BEEF-vdW against the same mixture gives Nd12ScMg45 [R3m] (compare: mixture) a ΔE vs. competing-phase mixture (BEEF-vdW) of 31 meV/atom.